DFT results

Task: estimate the scalar-relativistic r2SCAN result for the N + Cd system (two neutral atoms in free space) (lowest-lying state found, central collision (b = 0), energy in the centre-of-mass frame) (remark: not checked against measurements).
Answer: distance of closest approach (at 1000 eV) 0.4404 Å and distance of closest approach (at 3000 eV) 0.2833 Å

Task: estimate the scalar-relativistic r2SCAN result for the Tc + Pb system (two neutral atoms in free space) (lowest-lying state found, central collision (b = 0), energy in the centre-of-mass frame) (remark: not checked against measurements).
Answer: distance of closest approach (at 300 eV) 0.996 Å, distance of closest approach (at 1000 eV) 0.748 Å and distance of closest approach (at 3000 eV) 0.547 Å

Task: estimate the scalar-relativistic MP2 result for the Ba + W system (two neutral atoms in free space) (lowest-lying state found, central collision (b = 0), energy in the centre-of-mass frame) (remark: not checked against measurements).
Answer: distance of closest approach (at 300 eV) 1.013 Å

Q: What does scalar-relativistic ωB97M-V give for an isolated pair of neutral V and Ir atoms (lowest electronic state found, head-on collision, by centre-of-mass energy) (remark: not checked against measurements)?
A: The distance of closest approach (at 300 eV) is 0.848 Å, the distance of closest approach (at 1000 eV) is 0.636 Å and the distance of closest approach (at 3000 eV) is 0.4566 Å.

Task: estimate the scalar-relativistic MP2 result for the Ni + Ru system (two neutral atoms in free space) (lowest-lying state found, central collision (b = 0), energy in the centre-of-mass frame) (remark: not checked against measurements; less sure, as one determinant describes the pair poorly).
Answer: distance of closest approach (at 100 eV) 1.018 Å and distance of closest approach (at 300 eV) 0.807 Å

Task: estimate the scalar-relativistic LDA result for the Kr + Cs system (two neutral atoms in free space) (lowest-lying state found, central collision (b = 0), energy in the centre-of-mass frame) (remark: not checked against measurements).
Answer: distance of closest approach (at 1000 eV) 0.696 Å and distance of closest approach (at 3000 eV) 0.4882 Å

Q: What does scalar-relativistic Hartree-Fock give for the Zr + Ba system (two neutral atoms in free space) (lowest-lying state found, central collision (b = 0), energy in the centre-of-mass frame) (remark: not checked against measurements)?
A: The distance of closest approach (at 1 eV) is 2.531 Å, the distance of closest approach (at 3 eV) is 2.253 Å, the distance of closest approach (at 10 eV) is 1.917 Å, the distance of closest approach (at 30 eV) is 1.610 Å, the distance of closest approach (at 100 eV) is 1.282 Å and the distance of closest approach (at 300 eV) is 0.987 Å.

Task: estimate the scalar-relativistic ωB97M-V result for the H + Br system (two neutral atoms in free space) (lowest-lying state found, central collision (b = 0), energy in the centre-of-mass frame) (remark: not checked against measurements).
Answer: distance of closest approach (at 1000 eV) 0.1702 Å and distance of closest approach (at 3000 eV) 0.0887 Å